DFT results

[rev-vdW-DF2] Al1 Mo1 Ni6 in P4/mmm: density of electronic states g(E) within roughly 0.2 eV on either side of the Fermi level = 0.814 states/eV per atom
[PBEsol] Al1 La3 Li3 Mg2 Y3 in Imm2: atomic volume = 26.9 Å³ per atom
[r²SCAN+D3(BJ)+SOC] Ir1 P1 Zr1 in F-43m: calculated min. direct gap = 1.115 eV
[r²SCAN] Hf1 O8 Sn3 in P-4m2, -1% uniaxial strain along [001]: static relative permittivity = 9.5